The (10-10) surface of LaScP2 (R-3m) (11.5 Å film) was studied in DFT-HSE06 (remark: doubtful: it includes the strain energy of another functional's geometry), where its specific surface energy equals 1.7 J/m2. The (100) facet of Na2Fe2OSe2 (I4/mmm, no. 139) (film 4.0 angstroms in thickness) was studied in PET-OMat-S (machine-learned potential), where its specific surface energy equals 0.5 J/m2. The (101) facet of intermetallic Pd2CuAl3 (P4/mmm, no. 123) (film 8.6 angstroms in thickness) was studied in DFT-PBEsol, where its specific surface energy equals 1.9 J/m2. Within EAM (force field), the (110) surface of Fe5Co3PtNi (P4mm) (5.8 Å film) is found to have a specific surface energy of 1.9 J/m2. The (11-20) facet of intermetallic MgSc2Pd4Sn (R-3m, no. 166) (film 11.4 angstroms in thickness) was studied in PET-MAD-S 1.6 (machine-learned potential), where its specific surface energy equals 1.2 J/m2. The (100) facet of Sc4CP2 (Pbam, no. 55) (film 12.9 angstroms in thickness) was studied in DFT-PBEsol, where its specific surface energy equals 1.8 J/m2. The (10-10) facet of intermetallic Mg5Cu (P-62m, no. 189) (film 4.6 angstroms in thickness) was studied in DFT-HSE06 (remark: doubtful: it includes the strain energy of another functional's geometry), where its specific surface energy equals 0.8 J/m2. The (101) facet of intermetallic Nb5VW4 (P4/mmm, no. 123) (film 9.4 angstroms in thickness) was studied in DFT-r2SCAN, where its specific surface energy equals 3.3 J/m2. Within PET-MAD-S 1.6 (machine-learned potential), the (11-20) facet of intermetallic AgZn2Ga (R3m, no. 160) (film 8.7 angstroms in thickness) is found to have a specific surface energy of 0.8 J/m2. The (010) facet of strontium silver germanide Sr2Ag2Ge (C2/c, no. 15) (film 11.9 angstroms in thickness) was studied in DFT-PBEsol, where its specific surface energy equals 0.8 J/m2. Within DFT-r2SCAN, the (10-10) facet of intermetallic UIrSn (P-62m, no. 189) (film 12.6 angstroms in thickness) (remark: doubtful: it includes the strain energy of another functional's geometry) is found to have a specific surface energy of 1.6 J/m2. Within DFT (LDA), the (001) facet of intermetallic NbW6Mo5 (Immm, no. 71) (film 13.4 angstroms in thickness) (remark: doubtful: it includes the strain energy of another functional's geometry) is found to have a specific surface energy of 3.6 J/m2. Within DFT-r2SCAN, the (100) facet of KGeNO (Pca21, no. 29) (film 11.5 angstroms in thickness) is found to have a specific surface energy of 0.9 J/m2. Within optB88-vdW, the (110) surface of TaRh4Al5 (P4/mmm) (4.2 Å film) (remark: doubtful: it includes the strain energy of another functional's geometry) is found to have a specific surface energy of 1.9 J/m2. The (100) surface of Y2ScIn2 (P4/mbm) (11.7 Å film) was studied in DFT-r2SCAN, where its specific surface energy equals 1.4 J/m2. Within r2SCAN+SOC, the (100) surface of In5P2AsSb2 (Imm2) (6.5 Å film) (remark: doubtful: it includes the strain energy of another functional's geometry) is found to have a specific surface energy of 0.6 J/m2.